aluminium nitride, chromium at the aluminum position (Cr_Al), atoms exchanged with reservoirs of the pure elements
functional: HSE06
remark: a hybrid suits this metal reservoir poorly; not checked against measurements
formation energy for EF in the middle of the band gap: 3.09 eV
most stable charge state with the Fermi level at midgap: 0.00 e
E_f(q = +2, EF = E_VBM): 0.46 eV
E_f(q = +1, EF = E_VBM): 0.60 eV
E_f(q = 0, EF = E_VBM): 3.09 eV
E_f(q = -1, EF = E_VBM): 6.66 eV

zinc-blende InAs (F-43m), Pt on In's site, with the pure elements as reservoirs
functional: HSE06
remark: a hybrid suits this metal reservoir poorly; not checked against measurements
formation energy for EF in the middle of the band gap: 1.76 eV
most stable charge state with the Fermi level at midgap: 1 e
E_f(q = +1, EF = E_VBM): 1.54 eV
E_f(q = 0, EF = E_VBM): 1.80 eV

tetragonal hafnium(IV) oxide, carbon interstitial defect (C_i), atoms exchanged with reservoirs of the pure elements
functional: HSE06
remark: a lower state may be missing; not checked against measurements
formation energy for EF in the middle of the band gap: 3.73 eV
most stable charge state with the Fermi level at midgap: 4 e
E_f(q = +4, EF = E_VBM): -8.90 eV
E_f(q = +2, EF = E_VBM): -1.63 eV
E_f(q = 0, EF = E_VBM): 6.52 eV

hexagonal boron nitride, strontium at the boron position (Sr_B), atoms exchanged with reservoirs of the pure elements
functional: r2SCAN+rVV10 with HSE06 band edges
remark: not converged with the cell's size; not checked against measurements
formation energy for EF in the middle of the band gap: 5.96 eV
most stable charge state with the Fermi level at midgap: -1 e

wurtzite BeO (P63mc), S on O's site, with the pure elements as reservoirs
functional: HSE06
remark: not checked against measurements
formation energy for EF in the middle of the band gap: 6.30 eV
most stable charge state with the Fermi level at midgap: 0.00 e
E_f(q = +4, EF = E_VBM): 2.25 eV
E_f(q = +2, EF = E_VBM): 3.25 eV
E_f(q = +1, EF = E_VBM): 4.76 eV
E_f(q = 0, EF = E_VBM): 6.30 eV

ceria (ceric oxide) (Fm-3m, cubic), phosphorus at the cerium position (P_Ce), atoms exchanged with reservoirs of the pure elements
functional: r2SCAN with HSE06 band edges
remark: not checked against measurements
formation energy for EF in the middle of the band gap: 5.06 eV
most stable charge state with the Fermi level at midgap: 1 e

alpha-aluminum(III) oxide, potassium at the aluminum position (K_Al), atoms exchanged with reservoirs of the pure elements
functional: HSE06
remark: not checked against measurements
formation energy for EF in the middle of the band gap: 8.01 eV
most stable charge state with the Fermi level at midgap: -2 e
E_f(q = -1, EF = E_VBM): 13.96 eV
E_f(q = -2, EF = E_VBM): 16.12 eV

β-gallium sesquioxide (C2/m, monoclinic), calcium at the gallium position (Ca_Ga), 4i lattice site bonded to 6 O, mean bond length 2.00 Å, formation energies referenced to the elements in their standard phases
functional: rev-vdW-DF2 with HSE06 band edges
remark: not checked against measurements
formation energy for EF in the middle of the band gap: -0.44 eV
most stable charge state with the Fermi level at midgap: -1 e

ferroelectric lithium metaniobate, molybdenum at the lithium position (Mo_Li), atoms exchanged with reservoirs of the pure elements
functional: rev-vdW-DF2 with HSE06 band edges
remark: an unsure finite-size correction; not checked against measurements
formation energy for EF in the middle of the band gap: -0.51 eV
most stable charge state with the Fermi level at midgap: 5 e

germanium, gallium at a substitutional site (Ga_Ge), atoms exchanged with reservoirs of the pure elements
functional: r2SCAN with HSE06 band edges
remark: an unsure finite-size correction; not checked against measurements
formation energy for EF in the middle of the band gap: -0.19 eV
most stable charge state with the Fermi level at midgap: -1 e

elemental silicon, boron at a substitutional site (B_Si), atoms exchanged with reservoirs of the pure elements
functional: HSE06
remark: not checked against measurements
formation energy for EF in the middle of the band gap: 0.76 eV
most stable charge state with the Fermi level at midgap: -1 e
E_f(q = -1, EF = E_VBM): 1.33 eV

cubic carbon (Fd-3m, cubic), silicon interstitial defect (Si_i), atoms exchanged with reservoirs of the pure elements
functional: rev-vdW-DF2 with HSE06 band edges
remark: a lower state may be missing; not converged with the cell's size; not checked against measurements
formation energy for EF in the middle of the band gap: 16.17 eV
most stable charge state with the Fermi level at midgap: 0.00 e